Simulation summary

compound; system; theory; remark; result
gaseous Mo(C6H6)(CO); name: (benzene)(carbonyl)molybdenum; ωB97M-V//ωB97X-D3(BJ); not checked against measurements; "vertical ionisation energy (VIE) 6.48 eV; adiabatic IE 6.29 eV; electron affinity at the fixed neutral geometry 0.36 eV; AEA 0.59 eV; vertical detachment energy (VDE) of the anion 0.85 eV"
gaseous WOF4(OMe2); name: (dimethyl ether)tetrafluorooxotungsten; r2SCAN-D4//ωB97X-D3(BJ); not checked against measurements; "vertical ionisation energy (VIE) 10.97 eV; adiabatic ionization energy (AIE) with the cation as a loose complex of fragments 10.09 eV; electron affinity at the fixed neutral geometry 0.94 eV; AEA 1.49 eV; vertical detachment energy (VDE) of the anion 2.11 eV"
gaseous Ga(OAc); name: (acetato)gallium; CCSD(T)//ωB97X-D3(BJ); not checked against measurements; "vertical ionisation energy (VIE) 9.31 eV; adiabatic IE 8.99 eV"
gaseous GaH3(OMe2); name: (dimethyl ether)trihydridogallium; CCSD(T)//ωB97X-D3(BJ); not checked against measurements; "vertical ionisation energy (VIE) 10.11 eV; adiabatic IE 8.96 eV"
gaseous OsOF2; name: difluorooxoosmium; r2SCAN-D4//ωB97X-D3(BJ); not checked against measurements; "vertical ionisation energy (VIE) 9.71 eV; adiabatic IE 9.54 eV; electron affinity at the fixed neutral geometry 1.62 eV; AEA 2.26 eV; vertical detachment energy (VDE) of the anion 2.83 eV"
gaseous AlCp; name: (cyclopentadienyl)aluminium; CCSD(T)//ωB97X-D3(BJ); not checked against measurements; "vertical ionisation energy (VIE) 8.01 eV; adiabatic IE 7.64 eV"
gaseous MnF; name: manganese monofluoride; PBE0-D3(BJ)//ωB97X-D3(BJ); not checked against measurements; "vertical ionisation energy (VIE) 8.19 eV; adiabatic IE 8.06 eV; electron affinity at the fixed neutral geometry 1.00 eV; AEA 1.03 eV; vertical detachment energy (VDE) of the anion 1.07 eV"
gaseous AsH2(SiH3); name: (silyl)arsine; B2GP-PLYP-D3(BJ)//ωB97X-D3(BJ); not checked against measurements; "vertical ionisation energy (VIE) 9.68 eV; adiabatic IE 8.81 eV"